Calculated properties

- C2H3O7PU (No. 14): r2SCAN+rVV10 elastic stiffness constant C46 -3.6 GPa
- MgSr3Ge2O8 (No. 164): DFT (r2SCAN) elastic stiffness constant C11 173 GPa, elastic stiffness constant C12 66.0 GPa, elastic stiffness constant C13 42.0 GPa, elastic stiffness constant C33 277 GPa, elastic stiffness constant C44 49.9 GPa, elastic stiffness constant C14 -0.8 GPa